Computed values

[r2SCAN] VAlGe (P3212): states at the Fermi level = 0.41 per eV per atom
[r2SCAN] Sc5IrCu4 (P4/mmm): states at the Fermi level = 0.60 per eV per atom
[r2SCAN] Mg2Pd5GeSi2 (P4/mbm): states at the Fermi level = 0.36 per eV per atom
[r2SCAN+rVV10] MnH2Se2 (C2/m): states at the Fermi level = 0.087 per eV per atom
[r2SCAN] Y3ScRu4 (P4/mmm): states at the Fermi level = 0.67 per eV per atom
[r2SCAN] PrCo8P5 (Pmmn): states at the Fermi level = 0.42 per eV per atom
[r2SCAN] La2Cu3ZnGa4 (P-4m2): states at the Fermi level = 0.49 per eV per atom
[r2SCAN] TiZn6 (R-3m): states at the Fermi level = 0.48 per eV per atom
[r2SCAN] NiMo6Te8 (P1): states at the Fermi level = 0.23 per eV per atom
[r2SCAN] NiPt (C2/m): states at the Fermi level = 0.97 per eV per atom
[r2SCAN] TiMoSi (Pnma): states at the Fermi level = 0.46 per eV per atom
[r2SCAN] TlBa4Bi3O12 (C2/m): states at the Fermi level = 0.082 per eV per atom